DFT results

| Crystal | Symmetry | Theory | Largest Pockels coefficient [pm/V] | Largest n3r [pm/V] | Largest n3r over the permittivity along the field [pm/V] |
|---|---|---|---|---|---|
| In3ZrF7 | P1 | r²SCAN and r²SCAN+rVV10 | 18.8 | 168 | 7.01 |
| trigonal C7H3N2NaO6 | P3121 | r²SCAN and r²SCAN+rVV10 | 1.24 | 5.74 | 1.43 |